DFT results

GGA-PBEsol run on Li2SrMg2Pt (P-3m1) finished: density = 4.08 g/cm³, states at Fermi level = 0.57 per eV per atom